Computed values

Task: estimate the RPBE + transition-state theory with r2SCAN vibrations result for Pt2Si (space group I4/mmm) (0.2 at.% excess Pt) (remark: the same calculation in r2SCAN missed its lab check on diffusion in compounds; a lower path may exist).
Answer: diffusion activation energy Q of Si in the c direction at 300 °C (net atomic transport, not tracer) 2.82 eV, base-10 logarithm of the net-transport diffusion coefficient of silicon along [001], as distinct from its tracer value, in cm²/s at 100 °C -39.7, base-10 logarithm of the net-transport diffusion coefficient of silicon along [001], as distinct from its tracer value, in cm²/s at 300 °C -26.4 and base-10 logarithm of the net-transport diffusion coefficient of silicon along [001], as distinct from its tracer value, in cm²/s at 400 °C -22.8

Q: What does HSE06 on r2SCAN geometries give for interstitially incorporated In in amorphous Al3O3N (mean over cells' lowest sites) (remark: not checked against measurements; a learned potential made the glass; charge or spin leaves the guest in some cells; an electronic state is unsure)?
A: The donor level (1+/0) above Ev is 4.39 eV.

Q: What does HSE06 hybrid DFT give for the (Vac_O + Vac_O) complex in monoclinic HfO2 (space group P2_1/c, no. 14) (in its lowest form at each charge) (remark: the supercell may bias an open shell's anisotropy; its two charges lie on unlike sites or axes; not checked against measurements)?
A: The thermodynamic transition level ε(+1/0) relative to the valence band maximum at a hydrostatic volumetric strain of -1.5% is 4.141 eV, the thermodynamic transition level ε(+1/0) relative to the valence band maximum at a hydrostatic volumetric strain of +1.5% is 4.120 eV, the Fermi level above EV at which the stable charge state changes between +1 and 0, with -2% biaxial strain in the (001) plane is 4.230 eV, the Fermi level above EV at which the stable charge state changes between +1 and 0, with +2% biaxial strain in the (001) plane is 4.059 eV, the defect level E(+1/0) − Ev, uniaxially stressed along [100] to -1% strain is 4.154 eV and the defect level E(+1/0) − Ev, uniaxially stressed along [100] to +1% strain is 4.101 eV.

Task: estimate the r2SCAN on HSE06 geometries result for the point defect Ga_Al in α-Al2O3 (charge +1, spin 1/2, about C1 symmetry, nucleus: O with 3 Al at 1.85 to 2.03 Å, with the most spin).
Answer: ¹⁷O nuclear quadrupole coupling e²Qq/h -8.36 MHz and atomic spin population (Voronoi partitioning) 0.501 electrons

Task: estimate the HSE06 hybrid DFT result for the (C_Si + O_N) complex in β-Si3N4 (charge 0, spin 1/2, on the N site with 3 Si at a mean 1.73 Å, about Cs symmetry, nucleus: Si with 4 N at 1.73 to 1.74 Å, 4.68 Å from the atom with the most spin, mean of 2 alike).
Answer: atomic spin population (Voronoi partitioning) 0.002 electrons and atomic d spin population ρd (PAW sphere) 0.001 electrons

Q: What does ωB97M-V//r2SCAN+rVV10 give for W(NtBu)2(NMe2)2 adsorbed on Si(110), with one H on each top Si atom (coverage 0.60 per nm², intact) (remark: not checked against measurements)?
A: The E_ads (negative for stable adsorption) is -0.78 eV.

Q: What does r2SCAN+rVV10 give for one K atom on free-standing monolayer 1T-SnS2 with one S vacancy in the upper face (where it lands from below) (remark: this method missed its lab check)?
A: The z (mid-plane of the sheet = 0) is -3.92 Å.

Q: What does ωB97X-D3(BJ) give for gaseous TiCl2I⁻ (triplet, anion of: dichloroiodotitanium)?
A: The Ti Hirshfeld charge is 0.14 e, the Hirshfeld partial charge on each chlorine atom is -0.36 e, the I Hirshfeld charge is -0.40 e, the net Hirshfeld spin population at the Ti site is 1.88, the Hirshfeld spin population per Cl atom is 0.02 and the net Hirshfeld spin population at the I site is 0.06.

Q: What does transition-state theory on optB88-vdW//r2SCAN+rVV10 give for the reaction BuSH → SBu* + H* (by S-H scission; BuSH = butanethiol) on H/Ru(0001) (θ = 1 ML, fcc hollows) (1.01 nm² cell, gas at 10 Pa) (remark: r2SCAN+rVV10 missed its lab check on sticking probabilities)?
A: The Arrhenius activation energy for reaction from the adsorbed state (250 °C) is 0.94 eV, the log10(k/s⁻¹) from the adsorbed state at 250 °C is 3.0, the log10 of the backward rate constant (s⁻¹) at 250 °C is 11.8 and the log10 γ (γ = reaction probability per collision) at 250 °C is -8.3.

Q: What does r2SCAN on r2SCAN+rVV10 geometries give for a Cl atom (bonded to Si, and to Ni of the surface; one of 2 alike) of intact adsorbed SiMeCl3 on bare NiSi(010), in the setting Pnma, whose b is the shortest axis (coverage 0.89 per nm²) (remark: the thin slab distorts; the surface is metastable, as it has a lower form; at best metastable, as a reacted form is lower)?
A: The ground-state QTAIM charge of Cl is -0.67 e, the Bader charge on Cl in the core-hole state, including the charge of the hole is -0.06 e, the change in adsorbate Bader electron population from the ground state to the core-hole state (overestimates electron transfer) is 0.54 and the spread of initial-state Cl 2p3/2 binding-energy shifts over like sites (maximum minus minimum) is 0.08 eV.

Q: What does RPBE on rescaled rev-vdW-DF2 geometries give for one Hf atom filling a single Al vacancy 2.1 Å beneath the Al/Ni-terminated (110) facet of NiAl (remark: the same calculation in rev-vdW-DF2 missed its lab check on pure metals)?
A: The reaction energy ΔE for host + Hf(s) → Hf-substituted host + Al(s) is 0.50 eV and the segregation energy relative to the equivalent site 4.2 Å below the surface (negative if this site is favored) is -0.25 eV.

Q: What does B2GP-PLYP-D3(BJ)//ωB97X-D3(BJ) give for the gas-phase electron-impact dissociative ionization e + RhH(PF3)2 → RhH(PF3)⁺ + PF3 + 2e (remark: not checked against measurements)?
A: The minimum energy thermochemically required for the reaction at 0 K is 9.74 eV.